With r²SCAN, we obtain for a (100)-oriented film of Hf3Al2 (roughly 11 Å in thickness, outermost Al sites occupied by Sn) a density of states within about 0.2 eV of the Fermi energy of 0.814 states/eV per atom.
Calculations on monoclinic YAu8Al2(110) (space group C2/m) (4.0 Å thin film) with r²SCAN yield a density of states within about 0.2 eV of the Fermi energy of 0.311 states/eV per atom.
With r²SCAN, we obtain for tetragonal Nb8Ir(100) (space group I4/mmm) (19.4 Å thin film) a density of states within about 0.2 eV of the Fermi energy of 0.908 states/eV per atom.
Calculations on hexagonal CaLaPt4In2(11-20) (space group P-6m2) (4.6 Å thin film) with HSE06 yield a density of states within about 0.2 eV of the Fermi energy of 0.482 states/eV per atom.
Calculations on tetragonal V4Mo4Cr(110) (space group I4/mmm) (12.8 Å thin film) with HSE06 yield a density of states within about 0.2 eV of the Fermi energy of 0.570 states/eV per atom.
With PBEsol, we obtain for tetragonal Ta2WB2(100) (space group P4/mbm) (12.1 Å thin film) a density of states within about 0.2 eV of the Fermi energy of 0.472 states/eV per atom.
Calculations on tetragonal Pt4Ni4Ga (space group I4/mmm) with LDA yield a density of states within about 0.2 eV of the Fermi energy of 1.331 states/eV per atom and a largest on-site spin moment of 0.000 μ_B.
Calculations on orthorhombic TiRh (space group Cmcm) with PBEsol yield a density of states within about 0.2 eV of the Fermi energy of 0.639 states/eV per atom.
Calculations on a (100)-oriented film of Pt2AgZn2 (~7 Å thick, indexed on the ordered crystal's axes) with LDA yield a density of states within about 0.2 eV of the Fermi energy of 0.304 states/eV per atom.
Calculations on orthorhombic NbCoP(010) (space group Pnma) (3.6 Å thin film) with vdW-DF-cx yield a density of states within about 0.2 eV of the Fermi energy of 0.811 states/eV per atom.
With vdW-DF3-opt1, we obtain for tetragonal Ti3WCo2(101) (space group P4/mmm) (11.5 Å thin film) a density of states within about 0.2 eV of the Fermi energy of 1.107 states/eV per atom.
With PBEsol, we obtain for the (110) surface of Y3CoTe (space group P21/m) (6.9 Å film) a density of states within about 0.2 eV of the Fermi energy of 1.107 states/eV per atom.
Calculations on orthorhombic Rh2AgZn3(010) (space group Cmmm) (19.0 Å thin film) with vdW-DF3-opt1 yield a density of states within about 0.2 eV of the Fermi energy of 0.258 states/eV per atom.
Calculations on trigonal Ni2Cu7(10-10) (space group P-31m) (3.7 Å thin film) with r²SCAN yield a density of states within about 0.2 eV of the Fermi energy of 0.411 states/eV per atom, an electron spin polarization in an energy window around EF of -15.97 % and a largest on-site spin moment of 0.625 μ_B.
With PBEsol, we obtain for the (110) surface of NiPS (space group P21/c) (7.7 Å film) a density of states within about 0.2 eV of the Fermi energy of 0.406 states/eV per atom.
Calculations on orthorhombic YCoAl2(001) (space group Cmcm) (10.5 Å thin film) with r²SCAN+rVV10+SOC yield a density of states within about 0.2 eV of the Fermi energy of 0.608 states/eV per atom.